{"compound": "gaseous Ga(MeCp)", "system": "name: (methylcyclopentadienyl)gallium", "method": "binary-encounter-Bethe (BEB) theory on Hartree-Fock orbitals with an ωB97M-V threshold", "remark": "this method missed its lab check", "peak total electron-impact ionization cross section [Å²]": 16.8}
{"compound": "gaseous MoF2", "system": "name: molybdenum difluoride", "method": "binary-encounter-Bethe (BEB) theory on G0W0 levels//ωB97X-D3(BJ)", "remark": "not checked against measurements", "peak total electron-impact ionization cross section [Å²]": 7.78, "electron energy at the peak of the ionization cross section [eV]": 92}
{"compound": "gaseous Mo(PhEt)", "system": "name: (ethylbenzene)molybdenum", "method": "binary-encounter-Bethe (BEB) theory on G0W0 levels//ωB97X-D3(BJ)", "remark": "not checked against measurements", "peak total electron-impact ionization cross section [Å²]": 30.9, "electron energy at the peak of the ionization cross section [eV]": 64}
{"compound": "gaseous CoOF2", "system": "name: difluorooxocobalt", "method": "binary-encounter-Bethe (BEB) theory on G0W0 levels//ωB97X-D3(BJ)", "remark": "not checked against measurements", "peak total electron-impact ionization cross section [Å²]": 7.01, "electron energy at the peak of the ionization cross section [eV]": 122}